Calculated properties

With r2SCAN meta-GGA, we obtain for tetragonal Ni$_9$Ge$_2$As (P4/mmm, #123) a width of hyperbolic range of 0.00 eV and a mean interband ε2 from 800 to 2500 nm of 49.
Calculations on rhombohedral Cs$_3$Ag$_3$Sb$_2$ (R-3m, #166) with r²SCAN+rVV10 yield a gap slope with pressure of -83.7 meV/GPa, a theoretical gap slope with log volume of 1.66 eV, a theoretical least direct gap slope with log volume of 0.09 eV and a hydrostatic bulk modulus of 19.8 GPa.
With r2SCAN meta-GGA, we obtain for Ba(IO3)2 (C2/c) a formation energy of -1.14 eV per atom. Experiment gives Ba(IO3)2 (C2/c) a formation enthalpy of -997.5 kJ/mol (298 K).
Calculations on monoclinic Ag$_4$HgSi$_2$S$_7$ (Cc, #9) with r2SCAN meta-GGA yield an elastic constant (C46) of 0.3 GPa.
Calculations on monoclinic Sr$_3$S$_2$I$_2$ (C2/m, #12) with HSE06 hybrid DFT yield a theoretical band gap of 3.95 eV.
With r2SCAN meta-GGA, we obtain for rhombohedral CaLa$_2$Ni$_6$Pt$_3$ (R-3m, #166) a volume of 16.2 Å³ per atom.
With r²SCAN shifted to the HSE06 gap, we obtain for triclinic Ag$_6$Mo$_{10}$O$_{33}$ (P-1, #2) an onset of direct absorption at 1 per μm of 3.22 eV, a theoretical onset above band gap of 0.10 eV, an onset of direct absorption at 10 per μm of 3.70 eV, a direct absorption at 589 nm of 0.00 per μm and an efficiency of an ideal solar cell 0.5 μm thick by direct absorption of 2.5 %.
With r2SCAN meta-GGA, we obtain for orthorhombic La$_2$Ir$_5$Zn$_5$ (Pmmm, #47) a permittivity at 633 nm (ε1) of -8.4 and a permittivity at 633 nm (ε2) of 19.
Calculations on orthorhombic ZrPdAl$_2$ (Pnma, #62) with r2SCAN meta-GGA yield a reflectance (450 nm) of 54 %, a reflectance (550 nm) of 56 %, a reflectance (633 nm) of 58 % and a reflectance (650 nm) of 59 %.
Calculations on triclinic Ca$_2$Mn$_9$O$_{13}$ (P-1, #2) with r²SCAN+U yield an elastic constant (C45) of -6.4 GPa, an elastic constant (C46) of -0.4 GPa and an elastic constant (C56) of -1.6 GPa.
Calculations on triclinic Yb$_2$Co(SO$_4$)$_2$(TeO$_3$)$_2$ (P-1, #2) with r²SCAN+U yield a field gradient Vzz (Co) of 10.5 ×10²¹ V/m², a field gradient's asymmetry (Co) of 0.44, a quadrupole coupling size (Co) of 106 MHz, a highest NQR line (Co) of 22.3 MHz, a field gradient Vzz (Te) of -48.8 ×10²¹ V/m² and a field gradient's asymmetry (Te) of 0.16.
With r²SCAN shifted to the HSE06 gap, we obtain for monoclinic RbAgMoO$_4$ (P2$_1$/m, #11) a refractive index at long wavelengths of 1.85, an electronic permittivity of 3.43, a refractive index at 589 nm of 1.90, a birefringence at long wavelengths of 0.104, a birefringence at 589 nm of 0.122 and a Abbe number of 26.